Relaxed structures from a DFT study of the gas-phase protolysis Ta(CH3O)(CH3)3Cl + CH3OH → Ta(CH3O)2(CH3)3 + HCl

They can include metastable forms and fragments. Learned potentials proposed many of the starting structures.

A free molecule (4 C, 1 Cl, 12 H, 1 O and 1 Ta atoms, singlet), relaxed in ωB97X-D3(BJ):
19
pbc="F F F"
Ta -0.342 -0.285 -0.462
C -0.603 1.565 -1.533
H -0.138 2.425 -1.027
H -1.682 1.763 -1.659
H -0.173 1.466 -2.545
C -1.859 -0.95 0.913
H -2.836 -0.544 0.598
H -1.937 -2.051 0.869
H -1.661 -0.645 1.953
C 1.3 -1.588 -0.958
H 1.579 -1.436 -2.015
H 0.976 -2.638 -0.858
H 2.186 -1.423 -0.325
C 1.381 1.16 1.886
H 1.482 2.238 1.674
H 0.885 1.032 2.862
H 2.386 0.709 1.932
O 0.628 0.545 0.883
Cl -1.572 -1.342 -2.189

The reactants' complex (5 C, 1 Cl, 16 H, 2 O and 1 Ta atoms, singlet), relaxed in ωB97X-D3(BJ):
25
pbc="F F F"
Ta -0.466 -0.124 0.29
C -1.012 1.817 -0.581
H -1.604 2.28 0.233
H -1.667 1.793 -1.467
H -0.151 2.478 -0.774
C -1.636 -0.472 2.073
H -2.604 0.052 1.987
H -1.868 -1.547 2.16
H -1.136 -0.141 2.999
C 0.85 -1.828 -0.006
H 1.888 -1.563 -0.26
H 0.477 -2.587 -0.707
H 0.859 -2.281 1.006
C 1.56 1.471 2.234
H 1.091 1.381 3.228
H 2.591 1.085 2.288
H 1.591 2.535 1.947
O 0.826 0.743 1.295
Cl -2.282 -1.156 -0.873
C 0.569 -0.983 -2.987
H 1.422 -1.601 -2.685
H -0.342 -1.6 -3.016
H 0.771 -0.558 -3.983
O 0.436 0.069 -2.025
H -0.163 0.738 -2.376
